| Compound | Case | Method | Remark | Result |
|---|---|---|---|---|
| otherwise H-covered Si(001)-2×1 | reaction SiH2Cl* + H* → SiH2* + HCl(g) (elimination from an adsorbed fragment; the group's Cl leaves with the other site's H, and its Si atom bonds to that site) at the two atoms of one dimer (Si-SiH2Cl and Si-H), 2.36 nm² cell | ωB97M-V//r2SCAN+rVV10 with a CCSD(T) cluster correction | not checked against measurements | ΔE_rxn (separated products) 2.24 eV; reaction energy to the adsorbed products, before desorption 2.02 eV; desorption energy of the gas-phase product 0.22 eV |
| dissociation of adsorbed SiFI2 into SiI2* and F* on Si-terminated Mo3Si(110) | - | r2SCAN+rVV10//rev-vdW-DF2 | not checked against measurements | reaction energy E_rxn, non-interacting separate adsorbates 0.53 eV |
| the reaction MoBr* + H* → Mo* + HBr* on Mo(111) | - | rev-vdW-DF2 | this method puts whole depositions too far uphill | reaction energy E_rxn, non-interacting separate adsorbates 2.52 eV |
| reaction Ti(CH3CH(CH3)O)* + H* → Ti* + CH3CH(CH3)OH* on Si-terminated C49-TiSi2(021) (axes a < c < b) | - | rev-vdW-DF2 | this method puts whole depositions too far uphill | reaction energy E_rxn, non-interacting separate adsorbates 1.91 eV |
| dissociation of adsorbed CHCHCH into CHCHC* and H* on Al-terminated RuAl(100) | - | RPBE//rev-vdW-DF2 | not checked against measurements | reaction energy E_rxn, non-interacting separate adsorbates 0.84 eV |
| CHCHCHCHC* dissociation to CHCCHCHC* + H* at the (110) surface of tungsten | - | r2SCAN+rVV10//rev-vdW-DF2 | not checked against measurements | reaction energy E_rxn, non-interacting separate adsorbates -1.01 eV |
| amorphous HfO2 with 6.7 OH/nm² | reaction O-H* + IMe → O* and (IMe·H)* (IMe = 1,3-dimethylimidazol-2-ylidene), simulation cell cross-section 1.19 nm² | HSE06-D3(BJ)//r2SCAN+rVV10 | not checked against measurements; one patch of a glass that a learned potential made | reaction energy before product desorption, relative to the separated reactants, with the surface annealed -1.55 eV |
| the reaction Hf(NH2)Cl4* → Hf(NH)Cl4* + H* on Hf/N-terminated HfN(100) | - | rev-vdW-DF2 | this method puts whole depositions too far uphill; the program warned about an electronic state | reaction energy E_rxn, non-interacting separate adsorbates -0.17 eV |